DFT (r2SCAN) predicts that tetragonal Al2CuNiIr2 (P4mm) (-3.6% strain applied along the [110] axis) has a mean lateral strain ε_lat of 1.144 %.
hybrid DFT (HSE06) gives rhombohedral InNaO2 (R-3m) (-2.4% strain applied along the [1-100] axis) a mean lateral strain ε_lat of 0.618 %.
DFT-PBEsol predicts that tetragonal AlMn (P4/mmm) (-1.5% strain applied along the [001] axis) has a mean lateral strain ε_lat of 0.531 %.
DFT-PBEsol gives tetragonal Ni5PdPtCo (P4/mmm) (+1% strain applied along the [110] axis) a mean lateral strain ε_lat of -0.345 %.
hybrid DFT (HSE06) predicts that InGaO3 (P61) (-3% uniaxial strain along [0001]) has a mean lateral strain ε_lat of 1.252 %.
hybrid DFT (HSE06) predicts that Ga2TeSe4 (I4/m) (+1% uniaxial strain along [001]) has a mean lateral strain ε_lat of -0.310 %.
r²SCAN+D3(BJ) gives In3Te4 (R-3m) (+1.6% uniaxial strain along [1-100]) a mean lateral strain ε_lat of -0.479 %.
DFT (r2SCAN) predicts that rhombohedral ZrTiCN (R3m) (-2.4% strain applied along the [1-100] axis) has a mean lateral strain ε_lat of 0.535 %.
DFT (r2SCAN) predicts that tetragonal AlIrO4 (I41md) (-2% strain applied along the [110] axis) has a mean lateral strain ε_lat of 0.752 %.
DFT (r2SCAN) gives trigonal ordered Sr0.25Ca0.75Cu (P3m1) (+2% strain applied along the [1-100] axis) a mean lateral strain ε_lat of -0.588 %.
r²SCAN+rVV10 predicts that rhombohedral MoAg2Br6 (R-3) (+0.5% strain applied along the [11-20] axis) has a mean lateral strain ε_lat of -0.189 %.
DFT (r2SCAN) gives tetragonal Ni3Pt2CoSi6 (P4mm) (-1% strain applied along the [110] axis) a mean lateral strain ε_lat of 0.199 %.
hybrid DFT (HSE06) predicts that tetragonal Cs2GeCl5Br (I4mm) (-1.5% strain applied along the [001] axis) has a mean lateral strain ε_lat of 0.471 %.
DFT-PBEsol predicts that trigonal ordered Al0.5Ga0.5N (P3m1) (-2.4% strain applied along the [0001] axis) has a mean lateral strain ε_lat of 0.515 %.
r²SCAN+D3(BJ) predicts that 2H-TaS2 (-1.2% strain applied along the [1-100] axis) has a mean lateral strain ε_lat of 0.262 %.
DFT (r2SCAN) predicts that Nb2Mo2CN3 (P3m1) (+1.2% uniaxial strain along [0001]) has a mean lateral strain ε_lat of -0.318 %.
DFT (r2SCAN) predicts that orthorhombic VNb3 (Cmcm) (-3% strain applied along the [001] axis) has a mean lateral strain ε_lat of 1.218 %.
DFT (r2SCAN) predicts that Ti2Ag (I4/mmm) (-1.5% uniaxial strain along [001]) has a mean lateral strain ε_lat of 0.643 %.
DFT (r2SCAN) predicts that LaGa2 (P6/mmm) (-1% uniaxial strain along [1-100]) has a mean lateral strain ε_lat of 0.216 %.
hybrid DFT (HSE06) gives rhombohedral Hg4Mg3Se2Te5 (R3m) (+0.8% strain applied along the [0001] axis) a mean lateral strain ε_lat of -0.210 %.
DFT (r2SCAN) predicts that GaNb2C MAX phase (P63/mmc) (-1% strain applied along the [0001] axis) has a mean lateral strain ε_lat of 0.342 %.
DFT (r2SCAN) gives tetragonal Ga7N5P2 (I-4m2) (-2% strain applied along the [001] axis) a mean lateral strain ε_lat of 0.692 %.
DFT (r2SCAN) gives rhombohedral ordered Hg0.8Zn0.2Se0.2Te0.8 (R3m) (-1% strain applied along the [0001] axis) a mean lateral strain ε_lat of 0.304 %.
DFT (r2SCAN) gives delta-Al3Pd2 (+2% strain applied along the [1-100] axis) a mean lateral strain ε_lat of -0.538 %.